AFQMC predicts that MgCdO2 [R-3m, #166] has an atomisation energy per atom of 4.137 eV per atom.
PBEsol gives Sn7PbO12 [P1, #1] a B0 of 93 GPa.